First-principles data

PBE gives GaScO3 in R-3 a volume of 11 Å^3/atom. PBEsol predicts that Sr2SnZrO6 in I4/m, no. 87 has a formation energy of -2.9 eV/atom. LDA gives a neutral Ru-on-P antisite in EuRu4P12 in Im-3 (34-atom cell) a mean radial displacement of the defect's first coordination shell (positive outward) of 0.028 Å and a displacement d_max of the most displaced host atom of 0.186 Å. Measurements on bulk As2Se3 (phase not stated) find a smallest direct gap of 2.0 eV (single crystal, 300 K, optical absorption). HSE06+D3(BJ) gives a sheet of As2Se3 in R-3m (1 layer) (remark: doubtful: the k-points may have missed a band edge, or a crossing of bands) a computed lowest direct bandgap of 1.500 eV. In experiments on undoped Al2Te3 (phase not stated), the band gap is 2.5 eV. PBE+D3 gives a magnesium substitutional on aluminum (MgAl) (site 2 of 2) in Al2Te3 in R3, no. 146 (doped with 6.25% magnesium) a computed largest energy gap near the Fermi level of 0.592 eV and a computed E_gap (HOMO-LUMO) of 0.000 eV. vdW-DF-cx predicts that the TiSiGe (110) surface in F222, no. 22 (d_slab = 4.3 Å) (remark: doubtful: it includes the strain energy of another functional's geometry) has a surface energy σ of 2.0 J/m^2. PBE+D3(BJ) predicts that an ultrathin sheet of CdCl2 in R-3m, no. 166 (1 ML) (remark: doubtful) has a directional harmonic mean hole mass ⟨1/mh*⟩⁻¹ of 1.111 m₀. PBE+D3(BJ) gives the Ga2AlAs3 (11-20) surface in P3m1, no. 156 (d_slab = 4.0 Å) a conduction band minimum below the vacuum level of 3.7 eV. PET-OMAD-S (machine-learned potential) gives TaV2Nb3N6 in P-62m, no. 189 a K0 of 304 GPa. PBE predicts that a neutral potassium vacancy defect (VK) in K2PtH6 in Fm-3m, no. 225 (36-atom supercell) has a mean radial displacement of the defect's first coordination shell (positive outward) of 0.105 Å and a displacement d_max of the most displaced host atom of 0.120 Å. PET-OMat-S (machine-learned potential) predicts that a phosphorus substitutional on silicon (PSi) (next to 1 Ge and 3 Si) in GeSi3 in Cmcm, no. 63 (1/24 substitution) has a substitution energy E_sub of 0.1 eV. r2SCAN predicts that Ge7C in P-43m, no. 215 has a mean density of states in a window of roughly ±0.4 eV centred on EF of 0.089 states/eV per atom. r2SCAN predicts that the Sc2GeHfO7 (010) surface in Cm, no. 8 (d_slab = 8.8 Å) has a conduction band minimum below the vacuum level of 2.6 eV. MACE-MPA-0 (machine-learned potential) gives a neutral zirconium vacancy defect (VZr) (6-fold site) in ZrWN2 in P3, no. 143 (pure-element reservoirs, 36-atom supercell) a ΔEf of 2.8 eV. LDA gives a sheet of TaMoS4 in Pm (1 layer) a computed E_gap of 0.0 eV. PBE+D3(BJ) predicts that a sheet of Ga2TeSe in P3m1 (4 layers) has a conduction band minimum below the vacuum level of 4.0 eV.